Relaxed structures from a DFT study of COOH adsorbed on Mo(110) precovered with 1.8 CH2CHCHCH2 per nm²

They can include metastable forms and reference structures, such as a clean host or a free molecule. Learned potentials proposed many of the starting structures, and made any amorphous part.

A slab (C9H13Mo64O2), relaxed in rev-vdW-DF2 with the first 32 atoms held:
88
Lattice="10.9074 0 0 -3.6358 10.2836 0 0 0 22.5" pbc="T T F"
Mo 0 0 6
Mo 2.727 0 6
Mo 5.454 0 6
Mo 8.181 0 6
Mo -0.909 2.571 6
Mo 1.818 2.571 6
Mo 4.545 2.571 6
Mo 7.272 2.571 6
Mo -1.818 5.142 6
Mo 0.909 5.142 6
Mo 3.636 5.142 6
Mo 6.363 5.142 6
Mo -2.727 7.713 6
Mo 0 7.713 6
Mo 2.727 7.713 6
Mo 5.454 7.713 6
Mo 0.909 1.285 8.226
Mo 3.636 1.285 8.226
Mo 6.363 1.285 8.226
Mo 9.089 1.285 8.226
Mo 0 3.856 8.226
Mo 2.727 3.856 8.226
Mo 5.454 3.856 8.226
Mo 8.181 3.856 8.226
Mo -0.909 6.427 8.226
Mo 1.818 6.427 8.226
Mo 4.545 6.427 8.226
Mo 7.272 6.427 8.226
Mo -1.818 8.998 8.226
Mo 0.909 8.998 8.226
Mo 3.636 8.998 8.226
Mo 6.363 8.998 8.226
Mo 9.987 2.55 10.429
Mo 6.4 5.166 10.392
Mo 5.433 7.695 10.434
Mo -0.913 10.266 10.437
Mo 5.442 0.009 10.461
Mo 1.819 2.579 10.479
Mo 4.526 2.585 10.484
Mo 7.258 2.575 10.479
Mo -1.793 5.124 10.467
Mo 0.942 5.133 10.482
Mo 3.659 5.137 10.498
Mo -2.719 7.709 10.464
Mo -0.016 7.729 10.489
Mo 2.718 7.729 10.461
Mo -3.612 10.263 10.454
Mo 4.54 10.279 10.488
Mo 0.906 1.247 12.546
Mo 3.688 1.263 12.603
Mo 9.1 1.262 12.602
Mo 5.513 3.902 12.632
Mo 8.183 3.897 12.634
Mo 4.62 6.407 12.557
Mo 7.332 6.389 12.566
Mo 1.843 6.455 12.591
Mo 0.9 9.046 12.619
Mo 3.586 9.056 12.63
Mo 6.418 1.26 12.702
Mo -0.001 3.842 12.7
Mo -0.902 6.431 12.651
Mo 6.343 8.976 12.665
Mo -1.846 9.045 12.77
Mo 2.658 3.88 12.86
C 4.904 2.588 14.155
O 3.592 2.447 14.438
C 1.318 0.014 14.605
C -1.327 3.829 14.592
C -0.246 4.83 14.599
C 2.257 5.252 14.627
C 5.032 8.805 14.552
C 6.108 9.808 14.638
H 0.985 1.094 14.675
H 1.961 6.349 14.685
C 1.127 4.341 14.794
H 8.573 4.279 14.795
H 4.023 9.246 14.777
C 7.493 9.348 14.771
H 9.487 0.564 14.938
H -0.483 5.897 14.858
O 5.763 1.857 15.014
H 5.172 7.867 15.109
H 9.728 2.936 15.214
H -1.435 10.189 15.246
H 3.119 5.114 15.29
H 5.236 1.125 15.416
H 7.668 8.45 15.375
H 1.262 3.475 15.454

A slab (C9H13Mo64O2), relaxed in rev-vdW-DF2 with the first 32 atoms held:
88
Lattice="10.9074 0 0 -3.6358 10.2836 0 0 0 22.5" pbc="T T F"
Mo 0 0 6
Mo 2.727 0 6
Mo 5.454 0 6
Mo 8.181 0 6
Mo -0.909 2.571 6
Mo 1.818 2.571 6
Mo 4.545 2.571 6
Mo 7.272 2.571 6
Mo -1.818 5.142 6
Mo 0.909 5.142 6
Mo 3.636 5.142 6
Mo 6.363 5.142 6
Mo -2.727 7.713 6
Mo 0 7.713 6
Mo 2.727 7.713 6
Mo 5.454 7.713 6
Mo 0.909 1.285 8.226
Mo 3.636 1.285 8.226
Mo 6.363 1.285 8.226
Mo 9.089 1.285 8.226
Mo 0 3.856 8.226
Mo 2.727 3.856 8.226
Mo 5.454 3.856 8.226
Mo 8.181 3.856 8.226
Mo -0.909 6.427 8.226
Mo 1.818 6.427 8.226
Mo 4.545 6.427 8.226
Mo 7.272 6.427 8.226
Mo -1.818 8.998 8.226
Mo 0.909 8.998 8.226
Mo 3.636 8.998 8.226
Mo 6.363 8.998 8.226
Mo 1.796 2.566 10.44
Mo 4.524 2.567 10.448
Mo 5.466 7.73 10.438
Mo 0.012 0.017 10.467
Mo 5.455 0.001 10.459
Mo 7.255 2.571 10.463
Mo 9.993 2.574 10.454
Mo 3.645 5.148 10.459
Mo 9.087 5.139 10.464
Mo 0.902 5.157 10.471
Mo 6.37 5.153 10.459
Mo -2.721 7.693 10.479
Mo 0.009 7.731 10.469
Mo 2.733 7.71 10.485
Mo -0.918 10.277 10.456
Mo 4.554 10.276 10.467
Mo 0.876 1.29 12.623
Mo 3.687 1.3 12.606
Mo 6.356 1.312 12.611
Mo 9.048 1.265 12.637
Mo 8.184 3.771 12.635
Mo 2.604 3.874 12.56
Mo 4.519 6.376 12.623
Mo 7.232 6.369 12.596
Mo -0.824 6.473 12.639
Mo 0.947 9.021 12.616
Mo 3.608 9.073 12.632
Mo 5.392 3.828 12.697
Mo -0.05 3.859 12.669
Mo 1.844 6.503 12.712
Mo 6.388 8.907 12.667
Mo -1.783 9.108 12.693
C -1.262 4.775 14.235
O 8.578 5.634 14.154
C 5.069 2.284 14.438
C 3.863 4.451 14.426
H 2.912 3.783 14.523
C 5.3 9.842 14.463
H 4.076 1.751 14.647
C 3.545 5.897 14.595
C -2.392 10.228 14.622
H 0.665 0.906 14.742
H 9.103 0.635 14.757
C 5.03 3.708 14.845
H 4.271 9.552 14.797
H 2.465 6.039 14.877
C 6.303 8.879 14.908
C -3.189 9.03 14.851
H 5.868 1.709 14.952
H 2.165 0 15.215
H 4.134 6.462 15.339
H 5.939 7.945 15.342
H -2.643 8.169 15.258
H 5.763 4.113 15.549
H -0.193 3.991 15.592
O -0.967 4.59 15.559

A slab (C9H13Mo64O2), relaxed in rev-vdW-DF2 with the first 32 atoms held:
88
Lattice="10.9074 0 0 -3.6358 10.2836 0 0 0 22.5" pbc="T T F"
Mo 0 0 6
Mo 2.727 0 6
Mo 5.454 0 6
Mo 8.181 0 6
Mo -0.909 2.571 6
Mo 1.818 2.571 6
Mo 4.545 2.571 6
Mo 7.272 2.571 6
Mo -1.818 5.142 6
Mo 0.909 5.142 6
Mo 3.636 5.142 6
Mo 6.363 5.142 6
Mo -2.727 7.713 6
Mo 0 7.713 6
Mo 2.727 7.713 6
Mo 5.454 7.713 6
Mo 0.909 1.285 8.226
Mo 3.636 1.285 8.226
Mo 6.363 1.285 8.226
Mo 9.089 1.285 8.226
Mo 0 3.856 8.226
Mo 2.727 3.856 8.226
Mo 5.454 3.856 8.226
Mo 8.181 3.856 8.226
Mo -0.909 6.427 8.226
Mo 1.818 6.427 8.226
Mo 4.545 6.427 8.226
Mo 7.272 6.427 8.226
Mo -1.818 8.998 8.226
Mo 0.909 8.998 8.226
Mo 3.636 8.998 8.226
Mo 6.363 8.998 8.226
Mo 0.011 0.046 10.426
Mo 2.732 0.005 10.443
Mo -1.806 5.157 10.432
Mo 1.803 10.275 10.45
Mo 7.274 2.545 10.471
Mo 1.832 2.575 10.459
Mo 4.521 2.588 10.495
Mo 9.971 2.581 10.464
Mo 0.93 5.111 10.457
Mo 3.646 5.141 10.468
Mo 6.38 5.132 10.482
Mo -2.729 7.721 10.455
Mo 0.014 7.705 10.47
Mo 2.751 7.731 10.46
Mo 5.465 7.704 10.461
Mo 4.57 10.277 10.491
Mo 0.92 1.232 12.565
Mo 3.61 1.25 12.606
Mo 6.324 1.209 12.581
Mo 0.015 3.796 12.562
Mo -0.913 6.412 12.589
Mo 3.595 8.937 12.594
Mo -1.835 8.968 12.597
Mo 0.829 8.98 12.63
Mo 6.41 8.995 12.636
Mo 9.031 1.284 12.75
Mo 5.419 3.888 12.668
Mo 8.155 3.87 12.706
Mo 1.775 6.407 12.659
Mo 4.625 6.376 12.664
Mo 7.264 6.393 12.663
Mo 2.666 3.862 12.782
O 4.312 7.767 14.338
C 5.593 8.161 14.366
C 7.649 1.178 14.566
C 7.169 3.666 14.608
C 1.312 3.812 14.613
C 0.811 6.297 14.588
C 1.357 7.659 14.566
H 6.522 1.067 14.674
H 0.189 3.701 14.691
C 7.728 5.025 14.655
C 8.108 2.55 14.761
C 1.765 5.193 14.755
H 0.575 8.435 14.773
H 6.087 3.5 14.861
H 6.966 5.793 14.898
H -0.261 6.139 14.857
H 2.268 7.834 15.147
H 8.105 0.399 15.19
H 1.759 3.052 15.264
H 8.632 5.163 15.261
H 8.971 2.717 15.416
H 2.648 5.398 15.371
O 6.084 8.082 15.634
H 7.001 8.427 15.586

A slab (C9H13Mo64O2), relaxed in rev-vdW-DF2 with the first 32 atoms held:
88
Lattice="10.9074 0 0 -3.6358 10.2836 0 0 0 22.5" pbc="T T F"
Mo 0 0 6
Mo 2.727 0 6
Mo 5.454 0 6
Mo 8.181 0 6
Mo -0.909 2.571 6
Mo 1.818 2.571 6
Mo 4.545 2.571 6
Mo 7.272 2.571 6
Mo -1.818 5.142 6
Mo 0.909 5.142 6
Mo 3.636 5.142 6
Mo 6.363 5.142 6
Mo -2.727 7.713 6
Mo 0 7.713 6
Mo 2.727 7.713 6
Mo 5.454 7.713 6
Mo 0.909 1.285 8.226
Mo 3.636 1.285 8.226
Mo 6.363 1.285 8.226
Mo 9.089 1.285 8.226
Mo 0 3.856 8.226
Mo 2.727 3.856 8.226
Mo 5.454 3.856 8.226
Mo 8.181 3.856 8.226
Mo -0.909 6.427 8.226
Mo 1.818 6.427 8.226
Mo 4.545 6.427 8.226
Mo 7.272 6.427 8.226
Mo -1.818 8.998 8.226
Mo 0.909 8.998 8.226
Mo 3.636 8.998 8.226
Mo 6.363 8.998 8.226
Mo 0.013 0.001 10.429
Mo 9.977 2.55 10.432
Mo 6.39 5.171 10.395
Mo 5.445 7.7 10.433
Mo -0.913 10.265 10.443
Mo 5.443 0.013 10.483
Mo 8.171 0 10.495
Mo 1.818 2.562 10.488
Mo 4.516 2.586 10.492
Mo 7.245 2.577 10.473
Mo -1.803 5.125 10.464
Mo 0.947 5.132 10.474
Mo 3.65 5.122 10.483
Mo -2.721 7.725 10.479
Mo 0.008 7.719 10.46
Mo 2.734 7.734 10.468
Mo 0.872 1.2 12.551
Mo 3.631 1.241 12.641
Mo 9.058 1.263 12.592
Mo 5.513 3.906 12.63
Mo 8.176 3.891 12.634
Mo 4.613 6.45 12.562
Mo 7.35 6.399 12.603
Mo 1.831 6.454 12.585
Mo -1.757 8.925 12.633
Mo 0.909 9.028 12.633
Mo 3.608 9.045 12.644
Mo 6.41 1.252 12.719
Mo -0.006 3.848 12.688
Mo -0.897 6.425 12.652
Mo 6.379 8.972 12.706
Mo 2.656 3.883 12.85
C 4.896 2.599 14.151
O 3.585 2.472 14.44
C 10.43 0.301 14.454
C 5.014 8.069 14.454
C -1.326 3.796 14.584
C -0.255 4.807 14.597
C 2.243 5.242 14.621
H 0.353 1.034 14.675
H 1.933 6.336 14.683
H 4.615 7.037 14.672
C 6.476 8.046 14.702
C 7.305 9.218 14.696
H 8.57 4.238 14.788
C 1.121 4.321 14.782
H -0.496 5.867 14.871
H 9.542 0.615 15.041
O 5.75 1.845 15
H 6.935 7.092 15.021
H 4.403 8.787 15.044
H -2.546 9.101 15.01
H 9.734 2.905 15.206
H 3.105 5.107 15.283
H 5.216 1.112 15.393
H 1.262 3.45 15.434

A slab (C9H13Mo64O2), relaxed in rev-vdW-DF2 with the first 32 atoms held:
88
Lattice="10.9074 0 0 -3.6358 10.2836 0 0 0 22.5" pbc="T T F"
Mo 0 0 6
Mo 2.727 0 6
Mo 5.454 0 6
Mo 8.181 0 6
Mo -0.909 2.571 6
Mo 1.818 2.571 6
Mo 4.545 2.571 6
Mo 7.272 2.571 6
Mo -1.818 5.142 6
Mo 0.909 5.142 6
Mo 3.636 5.142 6
Mo 6.363 5.142 6
Mo -2.727 7.713 6
Mo 0 7.713 6
Mo 2.727 7.713 6
Mo 5.454 7.713 6
Mo 0.909 1.285 8.226
Mo 3.636 1.285 8.226
Mo 6.363 1.285 8.226
Mo 9.089 1.285 8.226
Mo 0 3.856 8.226
Mo 2.727 3.856 8.226
Mo 5.454 3.856 8.226
Mo 8.181 3.856 8.226
Mo -0.909 6.427 8.226
Mo 1.818 6.427 8.226
Mo 4.545 6.427 8.226
Mo 7.272 6.427 8.226
Mo -1.818 8.998 8.226
Mo 0.909 8.998 8.226
Mo 3.636 8.998 8.226
Mo 6.363 8.998 8.226
Mo 8.184 0.02 10.43
Mo 7.234 2.567 10.439
Mo -1.796 5.15 10.45
Mo 0.918 5.136 10.441
Mo 6.371 5.19 10.408
Mo 0.031 7.736 10.448
Mo 0.004 0.005 10.473
Mo 5.463 0.016 10.49
Mo 1.818 2.569 10.507
Mo 4.523 2.572 10.458
Mo 9.983 2.565 10.45
Mo 3.646 5.136 10.483
Mo -2.715 7.718 10.467
Mo 2.712 7.714 10.472
Mo 5.449 7.727 10.497
Mo -0.898 10.256 10.469
Mo 8.083 3.875 12.528
Mo 0.885 1.24 12.611
Mo 6.317 1.325 12.619
Mo 9.059 1.335 12.583
Mo 5.47 3.898 12.644
Mo -0.987 6.39 12.602
Mo 1.793 6.367 12.588
Mo 6.4 8.947 12.644
Mo -1.839 9.015 12.604
Mo 3.643 1.25 12.677
Mo -0.009 3.803 12.71
Mo 2.672 3.836 12.691
Mo 4.572 6.428 12.661
Mo 7.268 6.48 12.704
Mo 0.928 8.952 12.741
Mo 3.651 9.028 12.677
C 4.843 2.661 14.256
C -0.418 2.259 14.43
O 3.474 2.623 14.355
C 9.315 4.435 14.411
H 8.367 3.763 14.489
H 9.471 1.768 14.62
C -1.932 5.875 14.582
C 1.367 7.644 14.576
C 3.868 8.069 14.591
C 4.942 9.073 14.581
H 1.658 6.549 14.685
C -0.437 3.682 14.847
H 4.103 7 14.849
C 2.495 8.553 14.757
H 5.954 8.63 14.786
H 7.893 5.992 14.865
H 0.352 1.657 14.958
H 0.488 7.807 15.212
H 4.783 9.978 15.181
H -1.35 6.454 15.321
O 5.464 2.22 15.404
H 2.355 9.441 15.385
H 0.276 4.067 15.581
H 4.768 1.832 15.979

A slab (C8H12Mo64), relaxed in rev-vdW-DF2 with the first 32 atoms held:
84
Lattice="10.9074 0 0 -3.6358 10.2836 0 0 0 22.5" pbc="T T F"
Mo 0 0 6
Mo 2.727 0 6
Mo 5.454 0 6
Mo 8.181 0 6
Mo -0.909 2.571 6
Mo 1.818 2.571 6
Mo 4.545 2.571 6
Mo 7.272 2.571 6
Mo -1.818 5.142 6
Mo 0.909 5.142 6
Mo 3.636 5.142 6
Mo 6.363 5.142 6
Mo -2.727 7.713 6
Mo 0 7.713 6
Mo 2.727 7.713 6
Mo 5.454 7.713 6
Mo 0.909 1.285 8.226
Mo 3.636 1.285 8.226
Mo 6.363 1.285 8.226
Mo 9.089 1.285 8.226
Mo 0 3.856 8.226
Mo 2.727 3.856 8.226
Mo 5.454 3.856 8.226
Mo 8.181 3.856 8.226
Mo -0.909 6.427 8.226
Mo 1.818 6.427 8.226
Mo 4.545 6.427 8.226
Mo 7.272 6.427 8.226
Mo -1.818 8.998 8.226
Mo 0.909 8.998 8.226
Mo 3.636 8.998 8.226
Mo 6.363 8.998 8.226
Mo 5.449 0.005 10.45
Mo 9.987 2.548 10.434
Mo 6.378 5.126 10.444
Mo 5.437 7.691 10.434
Mo 1.806 2.59 10.46
Mo 4.526 2.586 10.489
Mo 7.267 2.568 10.465
Mo -1.795 5.122 10.469
Mo 0.931 5.144 10.471
Mo 3.646 5.142 10.483
Mo -2.723 7.701 10.461
Mo -0.021 7.733 10.486
Mo 2.721 7.737 10.457
Mo -3.603 10.267 10.459
Mo -0.903 10.28 10.459
Mo 4.554 10.27 10.479
Mo 4.633 6.404 12.545
Mo 0.955 1.269 12.571
Mo 3.686 1.29 12.579
Mo 6.38 1.299 12.61
Mo 9.103 1.257 12.595
Mo 5.473 3.864 12.627
Mo 7.341 6.38 12.582
Mo 1.842 6.487 12.581
Mo 0.916 9.036 12.616
Mo 3.596 9.063 12.625
Mo -0.009 3.851 12.689
Mo 8.177 3.896 12.651
Mo -0.91 6.438 12.652
Mo 6.353 8.977 12.665
Mo 2.698 3.924 12.761
Mo -1.847 9.042 12.773
C 5.028 8.829 14.546
C 1.33 0.005 14.622
C -1.295 3.839 14.598
C -0.208 4.831 14.596
C 2.292 5.25 14.581
C 6.11 9.825 14.63
H 1.008 1.087 14.708
H 2.004 6.346 14.675
C 1.164 4.34 14.764
H 8.61 4.294 14.808
H 4.021 9.278 14.77
C 7.489 9.351 14.77
H 9.491 0.585 14.925
H -0.435 5.901 14.853
H 5.165 7.893 15.105
H 9.762 2.94 15.211
H 3.17 5.099 15.22
H -1.432 10.154 15.271
H 1.305 3.469 15.415
H 7.649 8.448 15.369
